Calculated properties

With r²SCAN on HSE06 geometries, we obtain for the complex formed by Cu in an interstitial position and a N-for-O substitution (Cu_{i}–N_{O}) in alpha-Al2O3 [R-3c] (charge +2, spin 1, about C1 symmetry, nucleus: O with 4 Al at 1.90 to 2.08 Å and 1 Cu at 2.01 Å, 2.01 Å from the atom with the most spin) (remark: in a test radical the isotropic part was over 25% off the all-electron value) an isotropic ¹⁷O hyperfine coupling a of -10.2 MHz and an axial ¹⁷O hyperfine coupling b (A∥ = a + 2b) of -5.39 MHz.
Calculations on Sc on Hf's site next to interstitial Cu in monoclinic HfO2 [P21/c] (charge +1, spin 1/2, about C1 symmetry, nucleus: O with 1 Cu at 1.91 Å, 2 Hf at 2.11 to 2.18 Å and 1 Sc at 2.21 Å, 1.91 Å from the atom with the most spin) with HSE06 hybrid DFT yield an isotropic ¹⁷O hyperfine coupling a of -41.8 MHz, an axial ¹⁷O hyperfine coupling b (A∥ = a + 2b) of -15.6 MHz, a quadrupole coupling eQVzz/h of ¹⁷O of -3.40 MHz, a field-gradient asymmetry η of 0.63, a net spin on the atom (in its Voronoi cell) of 0.087 electrons and a net s spin on the atom (in its PAW sphere) of 0.005 electrons.